Simulation summary

transition-state theory on r²SCAN+rVV10 (no better than guessing on published processes) run on bare Mo(110) surface relative to amorphous SiO₂ with 4.1 OH nm⁻², initial uptake of MoCl5 after the inhibitor trichloro(propyl)silane (100 Pa; a full layer wherever it stays), precursor partial pressure 10 Pa (remark: this method missed its lab check on sticking probabilities; first steps on ideal surfaces, not a film's selectivity; one patch of a glass that a learned potential made; the slab has a lower form; this approach missed its lab check on selectivity; uptake on Mo(110) is rough; uptake on SiO2 may be too low) finished: log10 of the uptake rate on Mo(110) over that on SiO2 (250 °C) = 1.0